Calculated properties

SnGe2Si3N8 in Imm2, C substituting for N (next to 2 Ge and 2 Si), 1 in 16 / RS-DDH (remark: doubtful: the run may have ended in a false, metastable or unconverged electronic or spin state) / calculated largest Eg near the Fermi energy 2.102 eV / total spin moment ms of the cell 0.001 μ_B / highest spin moment of any atom 0.001 μ_B
Al2Ga4P3Sb3 in Cm, monoclinic, germanium-on-aluminum substitution (Ge_Al) (next to 2 P and 2 Sb), on 1 of 6 sublattice sites / r2SCAN / substitutional energy 1.7 eV
Mo2Nb2TaSi10 in Fmmm, orthorhombic / r2SCAN / density of states within about 0.4 eV of the Fermi energy 0.269 states/eV per atom
LaCO in C2/m, (010) surface, 7.9 Å film / r2SCAN / calculated direct band gap 3.323 eV
NaIBr2 in P63/mmc, hexagonal, selenium-on-bromine substitution (Se_Br), on 1 of 16 sublattice sites / BLYP / total spin moment ms of the cell 1.001 μ_B / highest spin moment of any atom 0.269 μ_B
CdVI4 in C2/m, monoclinic / HSE06+D3 / mean atomic volume 35 A^3/atom
Al4RhIr (010) in C2/m, monoclinic, 7.1 Å thin film / MACE-MPA-0 (machine-learned potential) / E_surf 1.8 J m-2
BaZn2Sb2 in P4/nmm, (100) surface, 10.1 Å film / PBEsol / density of states within about 0.2 eV of the Fermi energy 0.444 states/eV per atom